Within r2SCAN meta-GGA, the Mo_Cu + H_i defect complex in Cu [Fm3̄m, #225] (108-site supercell, 1.80 Å apart, sharing 3 host neighbours, H beside 3 Cu) is found to have a minimum H-Cu distance of 1.65 Å.